{"formula": "dissociation of adsorbed Mo(OH)F₄ into adsorbed MoOF₄ and H on Mo(110)", "xc": "rev-vdW-DF2", "remark": "this method missed its lab check", "energy barrier for the surface reaction from the adsorbed initial state [eV]": 0.92}
{"formula": "transfer of the cyclic CCHCHCHCH ligand from adsorbed Ru(cyclo[CCHCHCHCH])(C₂H₅)(CO)₂ to the Ru(0001) surface, giving Ru(C₂H₅)(CO)₂* and cyclo[CCHCHCHCH]*", "xc": "rev-vdW-DF2", "remark": "this method missed its lab check; a ligand is bound by another atom than usual", "energy barrier for the surface reaction from the adsorbed initial state [eV]": 1.14}
{"formula": "reaction Rh(acac)(cod)* → Rh(CH3C(O)CHC(CH2)O)(cod)* + H* on Rh(111) precovered with 10.2 H per nm²", "case": "1.57 nm² cell, acac: acetylacetonate, cod: 1,5-cyclooctadiene", "xc": "optB88-vdW//rev-vdW-DF2", "remark": "the same calculation in rev-vdW-DF2 missed its lab check on clean surfaces' barriers", "energy barrier for the surface reaction from the adsorbed initial state [eV]": 0.69, "transition-state energy relative to that on the clean surface, both referenced to the gas phase [eV]": 0.46}
{"formula": "the reaction CH3CH* → CH2CH* + H* on Ir(211)", "xc": "RPBE//rev-vdW-DF2", "energy barrier for the surface reaction from the adsorbed initial state [eV]": 0.40}